Calculations on GeAs2S4 (space group R-3m, rhombohedral) with rVV10 yield a bulk modulus K of 45 GPa.
Calculations on CuKCs4O2Te (space group P4/mmm, tetragonal) with DFT-PBEsol yield a bulk modulus K of 20 GPa.
With DFT-PBEsol, we obtain for SnGeSi2O8 (space group C2/m, monoclinic) a bulk modulus K of 251 GPa.
With PET-MAD-S 1.6 (machine-learned potential), we obtain for Hf2TiN2 (space group R-3m) a bulk modulus K of 189 GPa.
With MACE-MPA-0 (machine-learned potential), we obtain for Cd4BeSe5 (space group I-4, tetragonal) a bulk modulus K of 45 GPa.
With PET-OMAD-S (machine-learned potential), we obtain for GaIn2YN4 (space group Pm, monoclinic) a bulk modulus K of 133 GPa.
With PET-OMat-S (machine-learned potential), we obtain for Zn3Hg2SSe4 (space group R3m, rhombohedral) a bulk modulus K of 50 GPa.
Calculations on LaAu2Zn2B (space group P4/mmm) with DFT-PBEsol yield a bulk modulus K of 116 GPa.
Calculations on BiAlBa2O6 (space group Fm-3m, cubic) with DFT-PBEsol yield a bulk modulus K of 141 GPa.
With PET-MAD-S 1.6 (machine-learned potential), we obtain for AlIn2P2As (space group P3m1, trigonal) a bulk modulus K of 66 GPa.
With MACE-MPA-0 (machine-learned potential), we obtain for IrMo2Si3 (space group P4/mmm, tetragonal) a bulk modulus K of 218 GPa.
Calculations on Al4Cu2NiRu (space group Pmmm, orthorhombic) with DFT-PBEsol yield a bulk modulus K of 162 GPa.
Calculations on Ir2MoZr3 (space group Cmmm, orthorhombic) with PET-MAD-S 1.6 (machine-learned potential) yield a bulk modulus K of 155 GPa.
With DFT-PBEsol, we obtain for Sn2Cr (space group I4/mmm, tetragonal) a bulk modulus K of 115 GPa.
With DFT-PBEsol, we obtain for InCuNiHf (space group F-43m, cubic) a bulk modulus K of 152 GPa.
With SevenNet-0 (machine-learned potential), we obtain for SnLuSbO6 (space group P312, trigonal) a bulk modulus K of 136 GPa.
With PET-OMat-S (machine-learned potential), we obtain for TlAgTe (space group P-6m2, hexagonal) a bulk modulus K of 26 GPa.
Calculations on SnIn2Br2I2 (space group C2/m, monoclinic) with DFT-r2SCAN yield a bulk modulus K of 15 GPa.
Calculations on CuPt7Ge2 (space group Cm) with DFT-PBEsol yield a bulk modulus K of 212 GPa.
Calculations on BiInTe2 (space group C2/m, monoclinic) with MACE-MPA-0 (machine-learned potential) yield a bulk modulus K of 26 GPa.
With PET-OMAD-S (machine-learned potential), we obtain for BaCaSnBi (space group Pmmm) a bulk modulus K of 34 GPa.
With MACE-MPA-0 (machine-learned potential), we obtain for InSbTe2 (space group P4/mmm, tetragonal) a bulk modulus K of 35 GPa.
With MACE-MPA-0 (machine-learned potential), we obtain for Zn3AuNi2 (space group P4/mmm, tetragonal) (remark: doubtful: it relaxed to a cell whose proportions differ from the given one's by over 8%) a bulk modulus K of 127 GPa.
With MACE-MPA-0+D3(BJ) (machine-learned potential), we obtain for CdBeGeS4 (space group I-4, tetragonal) a bulk modulus K of 52 GPa.